Calculated properties

RPBE at r²SCAN's lattice gives the complex formed by an arsenic-on-gallium antisite defect and a nitrogen-for-arsenic substitution (AsGa–NAs) in ZB gallium arsenide (q = 0, C3v) a mean distance from N to 3 Ga neighbours (for the defect's N, 64-site cell, one k-point) of 1.948 Å.